First-principles data

r2SCAN+rVV10 gives single Cr atom on freestanding monolayer h-BN with one N vacancy (as-landed position, atom supplied from below) (remark: this method missed its lab check) a height above the mid-plane of the sheet of -1.61 Å.
r2SCAN+rVV10 predicts that single Fe atom on Se-deficient freestanding monolayer 1T-PtSe2, one Se atom removed from the top surface (adatom arriving from the upper side, at its relaxed position) (remark: this method missed its lab check) has a height above the mid-plane of the sheet of 1.10 Å.
r2SCAN+rVV10 predicts that single W atom on S-deficient freestanding monolayer 1T-SnS2, one S atom removed from the top surface (TS for passing through the sheet) has a height above the mid-plane of the sheet of -2.28 Å, a net atomic charge of W from Bader analysis of 1.32 e, a W magnetic moment (Hirshfeld) of 1.99 Bohr magnetons, a spin moment of the whole cell (N↑ − N↓) of 2 Bohr magnetons, a shortest W-S distance of 2.23 Å and a structural deformation energy of the sheet of 3.80 eV.
r2SCAN+rVV10 gives single Cu atom on Se-deficient freestanding monolayer GaSe, one Se atom removed from the top surface (at its energetically most favourable site) a height above the mid-plane of the sheet of 0.25 Å, a net atomic charge of Cu from Bader analysis of -0.16 e, a Cu magnetic moment (Hirshfeld) of 0.11 Bohr magnetons, a spin moment of the whole cell (N↑ − N↓) of 1 Bohr magnetons, a shortest Cu-Ga distance of 2.32 Å and a shortest Cu-Se distance of 2.58 Å.